Calculated properties

RPA@PBEsol gives ZrFe2OsB2 (space group Cmmm) (remark: doubtful: it includes the strain energy of another functional's geometry) an enthalpy of mixing ΔH_mix from the P6/mmm end members ZrFe3B2 and ZrOs3B2 of -21.37 meV/atom.